First-principles data

tetragonal LaPdAs [I41md]
functional: HSE06 hybrid DFT
cell volume per atom: 23 Å³ per atom

rhombohedral Fe3Ag3O4 [R-3m], same cell size and shape as Ag3Au3O4
functional: PET-OMat-S (machine-learned potential)
lowest ω_opt(Γ) (< 0 if imaginary): 18.10 cm-1

monoclinic Ga3AlNSb3 [Cm]
functional: r2SCAN meta-GGA
cell volume per atom: 24 Å³ per atom

Sr2PbSnO6 [P21/c], at 8 GPa
functional: r2SCAN meta-GGA
remark: without LO-TO splitting
highest optical phonon frequency at Γ: 731 cm-1

tetragonal ordered SrS0.5Se0.5 [P4/mmm], -2.25% isotropic strain within the (110) plane
functional: optB86b-vdW
cell volume per atom: 28 Å³ per atom

tetragonal W2Mo [P4/mmm]
functional: r2SCAN meta-GGA
ρ(300 K): 6 uOhm cm

cubic ScRu3C [Pm-3m]
functional: SOGGA
cell volume per atom: 13 Å³ per atom

monoclinic MgAu2F8 [C2/m]
functional: TASK
remark: doubtful
directionally averaged hole effective mass (harmonic mean): 4.930 m_0